HSE06 predicts that a neutral S vacancy (site 2 of 3) in Zn6S5Se [C2] (36-atom cell) has a theoretical widest DOS gap near the Fermi level EF of 2.826 eV and a theoretical electronic gap between occupied and empty levels of 2.826 eV.

PBEsol predicts that the point defect Br_I (site 4 of 5) in triclinic Hg3Cs2I8 [P1] (substituted fraction x = 1/16) has a theoretical widest DOS gap near the Fermi level EF of 1.632 eV and a theoretical electronic gap between occupied and empty levels of 1.632 eV.

HSE06 gives a neutral In vacancy (site 1 of 2) in InAl2Sb3 [Pm] (24-atom cell) a theoretical widest DOS gap near the Fermi level EF of 0.965 eV and a theoretical electronic gap between occupied and empty levels of 0.000 eV.

PBEsol+D3 predicts that Cl substituting for O (1-fold site) in BaH5O3Br [P4/nmm] (1 in 12) has a theoretical widest DOS gap near the Fermi level EF of 4.567 eV and a theoretical electronic gap between occupied and empty levels of 0.000 eV.

LDA gives Hf4S3Se5 [P3m1] a theoretical widest DOS gap near the Fermi level EF of 0.309 eV and a theoretical electronic gap between occupied and empty levels of 0.309 eV.

M06-HF gives cubic Cr4ZnMnS8 [F-43m] a theoretical widest DOS gap near the Fermi level EF of 7.380 eV, a theoretical electronic gap between occupied and empty levels of 7.380 eV and a largest atomic spin magnetic moment of 4.572 μ_B.

HISS predicts that rhombohedral TiMnSc2O6 [R3] has a theoretical widest DOS gap near the Fermi level EF of 4.203 eV, a theoretical electronic gap between occupied and empty levels of 4.203 eV and a largest atomic spin magnetic moment of 4.335 μ_B.

r2SCAN+rVV10 gives the point defect Ga_Sn in rhombohedral SnSr4O6 [R-3c] (substituted fraction x = 1/4) a theoretical widest DOS gap near the Fermi level EF of 3.561 eV and a theoretical electronic gap between occupied and empty levels of 0.024 eV.

evGW0@r2SCAN predicts that the point defect Cl_N in pyrite-type SiN2 (substituted fraction x = 1/16) has a theoretical widest DOS gap near the Fermi level EF of 4.409 eV and a theoretical electronic gap between occupied and empty levels of 4.409 eV.

HISS gives the point defect S_O in orthorhombic LiRbO [Pnma] (substituted fraction x = 1/8) a theoretical widest DOS gap near the Fermi level EF of 4.307 eV and a theoretical electronic gap between occupied and empty levels of 4.307 eV.

r2SCAN+rVV10 predicts that the point defect F_O (site 2 of 4) in monoclinic TeSO4 [Cc] (substituted fraction x = 1/16) has a theoretical widest DOS gap near the Fermi level EF of 1.253 eV and a theoretical electronic gap between occupied and empty levels of 1.253 eV.

vdW-DF2 gives Sr substituting for Ba in BaMgLaRuO6 [I-4] (1 in 4) (remark: not the ground state) a theoretical widest DOS gap near the Fermi level EF of 0.330 eV and a theoretical electronic gap between occupied and empty levels of 0.330 eV.

r2SCAN0 predicts that the point defect H_O (site 4 of 5) in X1-lanthanum oxyorthosilicate (substituted fraction x = 1/40) has a theoretical widest DOS gap near the Fermi level EF of 4.973 eV, a theoretical electronic gap between occupied and empty levels of 2.162 eV, a total spin magnetic moment of the cell of 1 μ_B and a largest atomic spin magnetic moment of 0.134 μ_B. Experimentally, La2SiO5 (P21/c) has an optical gap of 4.94 eV (undoped, indirect Tauc plot, diffuse reflectance).

r2SCAN+D3(BJ)-ATM predicts that the point defect V_S⁰ (site 2 of 2) in monoclinic AgS2 [P2/c] (24-atom simulation cell) has a theoretical widest DOS gap near the Fermi level EF of 1.140 eV and a theoretical electronic gap between occupied and empty levels of 0.000 eV.

PBEsol gives vanadium substituting for molybdenum in orthorhombic Na2MoO4 (sodium molybdate) [Fddd] (substituted fraction x = 1/4) a theoretical widest DOS gap near the Fermi level EF of 3.714 eV and a theoretical electronic gap between occupied and empty levels of 0.081 eV. Experiment gives undoped Na2MoO4 (Fd-3m) an optical gap of 4.57 eV (absorption edge from [F(R)hv]^2 plot, UV-Vis diffuse reflectance).

HSE06 predicts that the point defect S_Hg⁰ (site 2 of 2) in monoclinic Zn3HgS4 [Pm] (32-atom simulation cell) has a theoretical widest DOS gap near the Fermi level EF of 1.316 eV and a theoretical electronic gap between occupied and empty levels of 1.316 eV.

r2SCAN0 predicts that the point defect Cu_Hg in monoclinic HgCN2 (mercury(II) cyanamide) [P2_1/c] (substituted fraction x = 1/8) (remark: doubtful) has a theoretical widest DOS gap near the Fermi level EF of 3.354 eV.

HSE06+SOC predicts that the point defect Rb_i⁰ in tetragonal RbCs3Br4 [I4/mmm] (32-atom simulation cell) (remark: doubtful: the cells may be in different spin or electronic states, so their differences needn't come from the stated change) has a theoretical widest DOS gap near the Fermi level EF of 4.900 eV.

r2SCAN predicts that rhombohedral Mg2SeTe [R3m] has a theoretical widest DOS gap near the Fermi level EF of 2.383 eV and a theoretical electronic gap between occupied and empty levels of 2.383 eV.

HSE06 gives the point defect Tl_In in orthorhombic Pb2InI5 [Fmmm] (substituted fraction x = 1/4) a theoretical widest DOS gap near the Fermi level EF of 2.506 eV and a theoretical electronic gap between occupied and empty levels of 2.506 eV.

HSE06 gives In substituting for Ca in CaV2O5 [Pmmn] (1 in 4) a theoretical widest DOS gap near the Fermi level EF of 1.538 eV, a theoretical electronic gap between occupied and empty levels of 0.711 eV, a total spin magnetic moment of the cell of 1 μ_B and a largest atomic spin magnetic moment of 0.784 μ_B.

GW (G₀W₀@r2SCAN) gives the point defect As_N in trigonal Cd2RuC6N6 [P-31m] (substituted fraction x = 1/18) a theoretical widest DOS gap near the Fermi level EF of 3.761 eV and a theoretical electronic gap between occupied and empty levels of 3.761 eV.

HSE06 predicts that In2GaAl2N5 [I-4m2] has a theoretical widest DOS gap near the Fermi level EF of 2.069 eV and a theoretical electronic gap between occupied and empty levels of 2.069 eV.

HSE06 gives the point defect Te_Zn in ZnO (zinc oxide) (dopant: Te, 12.5%) (remark: doubtful) a theoretical widest DOS gap near the Fermi level EF of 1.704 eV. Experimentally, undoped ZnO (adamantine, P63mc) has a band gap of 3.3 eV (300 K).

B1WC predicts that the point defect Ge_P in trigonal Ag2SrBaP2 [P-3m1] (substituted fraction x = 1/8) has a theoretical widest DOS gap near the Fermi level EF of 0.346 eV and a theoretical electronic gap between occupied and empty levels of 0.000 eV.

LDA predicts that the point defect As_Se (next to 4 Zn) in orthorhombic Zn3CdSe2Te2 [Pmm2] (substituted fraction x = 1/8) has a theoretical widest DOS gap near the Fermi level EF of 0.729 eV and a theoretical electronic gap between occupied and empty levels of 0.000 eV.

HSE06 predicts that Sn substituting for Sb in Ag3SbTe4 [Pmn21] (1 in 4) has a theoretical widest DOS gap near the Fermi level EF of 0.549 eV and a theoretical electronic gap between occupied and empty levels of 0.000 eV.

r2SCAN+rVV10 predicts that tetragonal Cu2FeSnS4 (CFTS) [I-42m] (remark: not the ground state) has a theoretical widest DOS gap near the Fermi level EF of 0.260 eV and a theoretical electronic gap between occupied and empty levels of 0.260 eV. Experiment gives it an optical gap of 1.33 eV (powder, solvothermal spheres 0.4-0.6 um, approximate value).

DD-PBE0 gives the point defect Rh_Ge in α-cristobalite germanium dioxide [P4_12_12] (substituted fraction x = 1/8) (remark: doubtful) a theoretical widest DOS gap near the Fermi level EF of 4.151 eV. In experiments on undoped GeO2 (rutile, P42/mnm), the band gap is 4.6 eV.

HSE12s gives monoclinic CrAgSrSe3 [P2_1/m] a theoretical widest DOS gap near the Fermi level EF of 0.928 eV, a theoretical electronic gap between occupied and empty levels of 0.928 eV and a largest atomic spin magnetic moment of 3.277 μ_B.

r2SCAN gives the point defect Ga_Al in tetragonal AlZn2AgTe4 [I-42m] (substituted fraction x = 1/4) a theoretical widest DOS gap near the Fermi level EF of 1.451 eV and a theoretical electronic gap between occupied and empty levels of 1.451 eV.

HSE06 gives tetragonal TaZrScO6 [P4_2nm] a theoretical widest DOS gap near the Fermi level EF of 4.898 eV and a theoretical electronic gap between occupied and empty levels of 4.898 eV.